Computed values

formula & system & theory & remark & result \\
\hline
vacant O site in amorphous Ga–Zn oxide (Ga:Zn = 2:1) & 32 sampled sites that can trap electrons, Fermi level at the conduction band minimum & HSE06 & a learned potential made the glass; not checked against measurements & fraction of sites with stable charge state 0 94 %; fraction of sites with stable charge state +2 6 % \\
two H trapped at one O vacancy in amorphous Ga2O3 & 8 sampled sites that can trap electrons, Fermi level at the conduction band minimum & HSE06 (relaxed in HSE06) & a learned potential made the glass; not checked against measurements & fraction of sites with stable charge state 0 100 % \\
vacant O site in amorphous In–Ga–Zn oxide (In:Ga:Zn = 1:4:1) & 32 sampled sites that can trap electrons, Fermi level at the conduction band minimum & HSE06 & a learned potential made the glass; not checked against measurements & fraction of sites with stable charge state 0 62 %; fraction of sites with stable charge state +2 38 % \\
two H trapped at one O vacancy in amorphous In–Ga–O with an In:Ga cation ratio of 1:5 & 8 sampled sites that can trap electrons, Fermi level at the conduction band minimum & DD-PBE0 & a learned potential made the glass; not checked against measurements & fraction of sites with stable charge state 0 100 % \\